Simulation summary

| crystal | space group | functional | remark | magnetic moment [μ_B/atom] |
|---|---|---|---|---|
| hexagonal LiBaAl4O6N | P6_3mc | DFT (r2SCAN) | - | 0.00 |
| CaRu2Si2 | I4/mmm | DFT (r2SCAN) | - | 0.00 |
| TaOCl2 | P2/m | r2SCAN+rVV10 | - | 0.00 |
| RhIrB2 | P-6m2 | DFT (r2SCAN) | - | 0.00 |
| rhombohedral ZnIrF6 | R-3 | DFT (r2SCAN) | the magnetic order is undecided | 0.12 |
| L12 TiNi3 | - | DFT-PBE | - | 0.00 |
| tetragonal CsAu4Sn3 | P4/mmm | DFT-PBE | - | 0.00 |
| orthorhombic IrB3S3 | Cmc2_1 | DFT (r2SCAN) | - | 0.00 |
| TlBi2CuSe4 | R3m | r2SCAN+rVV10 | - | 0.00 |
| hexagonal NdTa3S6 | P6_322 | DFT (r2SCAN) | 4f moments left out | 0.00 |
| orthorhombic Cs3NO4 | Pmmn | DFT-PBE | - | 0.00 |
| rhombohedral LiClO3 | R-3 | optB86b-vdW | - | 0.00 |
| WP | P-6m2 | DFT-PBEsol | - | 0.00 |
| monoclinic Sc2TiO5 | C2/m | DFT (r2SCAN) | - | 0.00 |
| hexagonal LaRu3B2 | P6/mmm | DFT-PBE | - | 0.00 |
| tetragonal KRh2P2 | I4/mmm | DFT-PBE | - | 0.00 |
| orthorhombic GeSe | Cmc2_1 | r2SCAN+D4 | - | 0.00 |
| C15 Laves phase BaPd2 | Fd-3m | r2SCAN+rVV10 | - | 0.00 |
| hexagonal IrB | P6_3/mmc | DFT-PBE | - | 0.00 |
| hexagonal LaPd3Ga2 | P6/mmm | DFT (r2SCAN) | - | 0.00 |
| hexagonal Ir6BeSn5B | P-62m | DFT (r2SCAN) | - | 0.00 |
| ThPI | R-3m | rev-vdW-DF2 | - | 0.00 |
| hexagonal ScPd3 | P6_3/mmc | DFT (r2SCAN) | - | 0.00 |
| GaTeI | Pmn21 | rev-vdW-DF2 | - | 0.00 |